Computed values

- amorphous Ta2O5 with 4.7 OH per nm², reaction Hf(OiPr)4 → Hf(OiPr)3* + OiPr* (Hf(OiPr)4 = tetraisopropoxohafnium), 1.27 nm² cell: r2SCAN+rVV10 (remark: crowded by its periodic images; one patch of a glass that a learned potential made; the saddle may be that of another motion; the slab has a lower form) Bader charge of the reacting Ta atom at the transition state 3.03 e, Bader charge of the reacting Hf atom at the transition state 2.65 e